Calculated properties

| crystal | symmetry | system | method | remark | result |
|---|---|---|---|---|---|
| LiRuZn2 | Fm-3m | neutral Ru_Li, 32-site supercell | GGA-PBE | - | DOS near EF (about ±0.4 eV) 0.631 states/eV per atom |
| SnGe | P-3m1 | Sb_Ge, substituted fraction x = 1/18 | r2SCAN+SOC | - | DOS near EF (about ±0.4 eV) 0.211 states/eV per atom |
| TaMo3S6Se2 | Pm | Cl substituting for S (site 2 of 6), 1 in 12 | PBE+D3(BJ) | doubtful | DOS near EF (about ±0.4 eV) 0.154 states/eV per atom |
| LaBC | I4mm | - | r²SCAN | - | DOS near EF (about ±0.4 eV) 0.385 states/eV per atom; energy of mixing ΔE_mix (reference states: LaC2 and LaB2, both in space group I4/mmm) -39.34 meV per atom |
| Li7Mg | P-6m2 | Ag_Mg, substituted fraction x = 1/6 | r²SCAN | - | DOS near EF (about ±0.4 eV) 0.415 states/eV per atom |
| Si2CGe | Pmn21 | neutral Va_Si (4-fold site), 32-site supercell | optB88-vdW | - | DOS near EF (about ±0.4 eV) 0.094 states/eV per atom |
| ZrTiSi2Ge2 | P2 | Hf substituting for Zr (next to 6 Ge and 4 Si), 1 in 4 | PW91 | - | DOS near EF (about ±0.4 eV) 0.345 states/eV per atom |
| W2Mo2Ge3Si5 | Amm2 | - | TPSS | - | DOS near EF (about ±0.4 eV) 0.158 states/eV per atom |
| BeGeAsP | Pm | - | GGA-PBE | - | DOS near EF (about ±0.4 eV) 0.063 states/eV per atom |
| face-centered cubic gold | - | - | MS2 | doubtful | DOS near EF (about ±0.4 eV) 0.254 states/eV per atom |
| Ta2Nb4C3 | Cm | - | DFT-LDA | - | DOS near EF (about ±0.4 eV) 0.441 states/eV per atom |
| Ti7Nb3Si6 | P-62m | Ta_Ti (8-fold site), with 7.14% tantalum | GGA-PBEsol | - | DOS near EF (about ±0.4 eV) 0.835 states/eV per atom |
| Sn2GeSi | P3m1 | neutral Ge vacancy (next to 4 Sn), 32-atom cell | r²SCAN | - | DOS near EF (about ±0.4 eV) 0.235 states/eV per atom |
| Pa3Sb4 | I-43d | - | r²SCAN | - | DOS near EF (about ±0.4 eV) 2.229 states/eV per atom |
| PbNbO3 | Pm-3m | Ga substituting for Pb, 1 in 8 | DFT-LDA | - | DOS near EF (about ±0.4 eV) 0.355 states/eV per atom |
| Hf2TaNbB8 | Pmmm | - | revTPSS | - | DOS near EF (about ±0.4 eV) 0.229 states/eV per atom |
| Fe3Co2Pt | Cmmm | - | GGA-PBEsol | - | DOS near EF (about ±0.4 eV) 1.157 states/eV per atom; spin polarization P close to the Fermi level -33.02 %; maximum spin magnetic moment on a single atom 2.557 μB |
| IrWO5 | Amm2 | Ta_W, substituted fraction x = 1/4 | r²SCAN | - | DOS near EF (about ±0.4 eV) 0.240 states/eV per atom |
| NaLiCa6N2 | P-6m2 | - | GGA-PBEsol | - | DOS near EF (about ±0.4 eV) 0.553 states/eV per atom |
| Zr8CN7 | P-1 | - | GGA-PBE | - | DOS near EF (about ±0.4 eV) 0.315 states/eV per atom |
| NbMoN2 | P-6m2 | neutral Va_Nb, 48-site supercell | r²SCAN | - | DOS near EF (about ±0.4 eV) 0.455 states/eV per atom |
| alpha-ThSi2-type lanthanum disilicide | - | In_Si, substituted fraction x = 1/20 | PBE+D3(BJ) | - | DOS near EF (about ±0.4 eV) 0.435 states/eV per atom |
| TiNbSi4 | F222 | Zn_Si (14-fold site), with 25% zinc | GGA-PBEsol | - | DOS near EF (about ±0.4 eV) 0.551 states/eV per atom |
| NbTiSiGe | Pmmm | - | PBE+SOC | - | DOS near EF (about ±0.4 eV) 0.523 states/eV per atom |